Hf2Ti2Nb3 (space group R-3m, #166) | r2SCAN | ρλ along the worst axis 16.4 ×10⁻¹⁶ Ω m²
Co15O28 (space group P-1) | r²SCAN+U | E_form -0.89 eV atom⁻¹